PBEsol run on SnZn4SSe4 (space group R3m) finished: volume = 23.8 A^3/atom